Crystal & System & Functional & Remark & Result \\
\hline
amorphous Si₃N₄ film surface with NH₂ and NH site densities of 4.3 and 4.3 nm⁻², respectively & reaction CF3COOH → O2CCF3* + H* (opening one of the surface's Si-N bonds), simulation cell cross-section 1.16 nm² & HSE06-D3(BJ)//r²SCAN+rVV10 & r2SCAN+rVV10 missed its lab check on barriers; its edge-sharing tetrahedra may be unusually reactive; one patch of a glass that a learned potential made; the slab has a lower form & barrier height measured from the adsorbed state 0.05 eV; apparent activation energy relative to the separated reactants -0.87 eV; largest on-path barrier, referenced to a local minimum along the path 0.48 eV \\
bare TiN(100) surface & reaction Ru(EtCp)(dmpd) → Ru(EtCp)* + dmpd* (Ru(EtCp)(dmpd) = (2,4-dimethylpentadienyl)(ethylcyclopentadienyl)ruthenium) at a full inhibitor layer of acetic acid (bound by AcOH → C2H3O2* + ½ H2; 5.6 per nm²), simulation cell cross-section 1.78 nm² & r²SCAN+rVV10 & not checked against measurements; from a constrained structure, not a true saddle; its electronic state is in doubt & barrier height measured from the adsorbed state 7.20 eV \\
H-terminated Si(110) except at the reaction site & reaction BH3(g) → BH2* + H* (dissociative adsorption) at two bonded surface atoms (bare Si and bare Si), periodic surface cell, 1.25 nm² & r²SCAN+rVV10 & this method missed its lab check on barriers; a higher saddle may lie on the way; the saddle covers only a later part of the step & activation barrier relative to the start of the reaction pathway 0.03 eV; TS energy vs. separated reactants -1.92 eV; energy barrier of the reverse step 0.30 eV \\
SiO₂(101) (α-cristobalite, 4.9 single silanols/nm²) & reaction O-H* + NbF5 → O-NbF4* + HF (first ligand exchange), slab area 1.63 nm² per cell & HSE06-D3(BJ)//r²SCAN+rVV10 & r2SCAN+rVV10 missed its lab check on barriers & intrinsic activation energy (adsorbed state to transition state) 0.68 eV; energy of the transition state with respect to the infinitely separated reactants -0.51 eV; reverse barrier from the adsorbed products 0.58 eV; overall energy barrier including desorption (largest rise from any state to a subsequent one) 0.97 eV \\
clean Cu(111) surface & reaction SiH2(NEt2)2 → C8H21N2Si* + H* (by C-H scission; SiH2(NEt2)2 = bis(diethylamino)silane), simulation cell cross-section 1.48 nm² & RPBE//r²SCAN+rVV10 & r2SCAN+rVV10 missed its lab check on barriers & barrier height measured from the adsorbed state 0.88 eV; apparent activation energy relative to the separated reactants 1.75 eV \\
bare NiSi(010), in the setting Pnma, whose b is the shortest axis & etch step CH3Cl(g) → CH3 (on 1 Si) + Cl (on 1 Si) (CH3Cl breaking its C-Cl bond), 1.13 nm² cell & RPBE//r²SCAN+rVV10 & not checked against measurements; a structure isn't fully relaxed; the surface is metastable, as it has a lower form & barrier height measured from the adsorbed state 0.90 eV; ETS relative to the separated reactants 0.97 eV; Eb,rev 3.09 eV; effective barrier, defined as the largest rise from any state to a later state 0.97 eV \\
H-covered 4H-SiC(0001̄) & reaction AlCH3(g) + H* → AlH(CH3)* (insertion in a surface bond) at a surface C atom, periodic surface cell, 0.98 nm² & rev-vdW-DF2//r²SCAN+rVV10 & not checked against measurements & ΔE‡ (from the adsorbed state) 1.68 eV; TS energy vs. separated reactants 1.43 eV; energy barrier of the reverse step 3.00 eV; energetic span of the reaction path (largest rise from any state to a later one) 1.68 eV \\
bare monoclinic HfO2(001) & etch step *OH + *OH → *O + H2O(g) (H2O forming from OH and a neighbouring OH; once the site has reacted with 2 HBr), 1.06 nm² cell & rev-vdW-DF2//r²SCAN+rVV10 & not checked against measurements; the initial surface may have a lower form; the surface is metastable, as it has a lower form & barrier height 1.28 eV; overall barrier including desorption (largest rise from any state to a later one) 1.66 eV \\